Calculated properties

compound & space group & system & method & remark & result & experimental value \\
\hline
BaRu$_{2}$GeAs & I4mm & (001) facet & DFT (r2SCAN) & - & E$_{surf}$ 0.75 J m-2 & - \\
CsNaTe & P4/nmm & - & r2SCAN+rVV10 & - & calculated density 3.97 g/cm3; signed distance to the hull of all other phases (positive above) -51 meV/atom; cohesion energy 2.71 eV/atom & - \\
CuGaO$_{2}$ with 10^19.5 magnesium dopant atoms per cubic centimetre, synthesized at 800 °C with the anion share set to 0.5 and the copper share to 1 & - & - & HSE06 with PBEsol spin-orbit and vibrational shifts & - & acceptor energy level 0.452 eV & - \\
GaAs: GaAs with 2 N and 1 O added, and 1 As removed, in charge state +1, structure ba652e & - & - & DFT (r2SCAN) & - & ΔE vs. initial structure -1.39 eV & - \\
zirconium trisulphide & P2$_{1}$/m & - & r2SCAN+rVV10 & - & calculated density 3.72 g/cm3; signed distance to the hull of all other phases (positive above) -92 meV/atom; cohesion energy 5.24 eV/atom & density = 3.82 g/cm³ \\
LiPt$_{2}$Al & Fm-3m & (111) facet & r2SCAN+rVV10 & - & E$_{surf}$ 1.79 J m-2 & - \\
H in Hf-doped W (10 ppm Hf, 295 °C) & - & - & DFT (PBE) & - & trap binding energy E$_{b}$ 0.239 eV & - \\
GdNi$_{4}$As$_{2}$ & P4$_{2}$/mnm & - & DFT (r2SCAN) & - & formation energy from the elements -0.63 eV/atom & - \\
GaP doped with magnesium to 5×10¹⁶ cm⁻³ and strained by +0.28% & - & - & VASP (r2SCAN) & the next with an even envelope & energy difference between the ground state and the next level 15.8 meV & - \\
CaGdPd & P-62m & - & DFT (PBE) & - & formation energy from the elements -0.51 eV/atom & - \\
S point defect in the Al$_{36}$Ga$_{12}$N$_{48}$ host & - & - & our DFT code (r2SCAN, Freysoldt) & - & energy depth of the (+/−) defect level -0.491 eV; effective U 1.08 eV; defect photoionization energy 0.171 eV & - \\
1 µm of InP, doped to 1e15 cm⁻³ & - & - & band-to-band tunnelling in the simulated diode, from HSE06-matched PBE bands & - & common logarithm of the tunnelling current at the onset of breakdown -14 A/cm² & - \\
beryllium-doped GaAs with a dopant concentration of 10^19.1 cm⁻³, grown at 500 °C and anion share 0.6 & - & - & VASP (PBEsol with hybrid band edges) & - & log₁₀(p/cm⁻³) 19.10; acceptor energy level 0.0202 eV; supersaturation in energy terms -0.113 eV & - \\
AlAs (Cd knock-on, strain −1%) & - & - & PBEsol with the dimer method & - & barrier for return to the original site 0.332 eV & - \\
In2O3: In2O3 with 2 Sn added and 3 In removed, in charge state −1, structure af1461 & - & - & our DFT code (PBEsol) & - & ΔE vs. initial structure -0.25 eV & - \\
Mg$_{2}$HfB$_{4}$ & R-3m & - & DFT (r2SCAN) & - & calculated density 5.56 g/cm3; cohesion energy 5.44 eV/atom; density of states at the Fermi level 0.137 per eV per atom & - \\
LiCl·H$_{2}$O & P2/c & - & DFT (r2SCAN) & - & calculated density 1.80 g/cm3; signed distance to the hull of all other phases (positive above) -18 meV/atom; cohesion energy 3.55 eV/atom & LiCl(H2O) (phase not stated): density = 1.78 g/cm³ (298 K) \\
cesium metatantalate & R-3 & - & rev-vdW-DF2 & - & net spin moment 0.00 μB per atom & - \\
Ba$_{2}$CrO$_{4}$ & Pnma & - & r2SCAN+U & - & largest local moment 1.48 Bohr magnetons; magnetisation μ$_{0M}$ 0.00 T; lowest energy among non-FM spin configurations, referenced to FM -1 meV per magnetic atom & - \\
Ag$_{2}$ZrCl$_{6}$ & R-3 & - & hybrid DFT (HSE06) & - & computed minimum direct band gap 3.99 eV & - \\
NP-LaPtSn & - & (010) facet & r2SCAN+rVV10 & - & work function φ 3.69 eV & - \\
BiTeCl & P63mc & - & r2SCAN+rVV10 & - & volume 33.0 Å³ per atom & - \\
VMo4B2As & I4/mcm & - & r2SCAN+rVV10 & - & calculated density 8.89 g/cm3; signed distance to the hull of all other phases (positive above) 13 meV/atom; cohesion energy 6.05 eV/atom; density of states at the Fermi level 0.51 per eV per atom & - \\
RaRhGe & Pnma & - & DFT (r2SCAN) & - & net spin moment 0.00 μB per atom & - \\
aurous iodide & P4$_{2}$/ncm & - & r2SCAN+rVV10 & - & calculated density 8.43 g/cm3; signed distance to the hull of all other phases (positive above) 4 meV/atom; cohesion energy 2.66 eV/atom & density = 8.25 g/cm³ (293 K, pycnometry), cohesive energy = 501 kJ/mol, or 2.6 eV per atom (heats of formation) \\
RbCu$_{5}$S$_{3}$ & Aem2 & spin polarisation off & DFT (r2SCAN) & - & formation energy from the elements -0.41 eV/atom & - \\
LaMgNi4 & F-43m & - & DFT (r2SCAN) & - & calculated density 7.45 g/cm3; signed distance to the hull of all other phases (positive above) -11 meV/atom; cohesion energy 4.28 eV/atom; density of states at the Fermi level 0.63 per eV per atom & - \\
KLiO & P4/nmm & - & DFT (r2SCAN) & - & volume 12.9 Å³ per atom & - \\
delafossite copper(I) ferrite & - & neutral O vacancy, O-rich limit & r2SCAN+U & - & ΔE$_{f}$ 4.54 eV & - \\
Si: silicon with 2 Si and 1 Sn added, structure 23d033 & - & - & DFT (r2SCAN) & - & ΔE vs. initial structure -0.73 eV & - \\
MgPt$_{2}$Au & P4/nmm & - & DFT (r2SCAN) & - & net spin moment 0.00 μB per atom & - \\
ZrRhAs & F-43m & - & hybrid DFT (HSE06) & - & computed minimum direct band gap 2.04 eV & - \\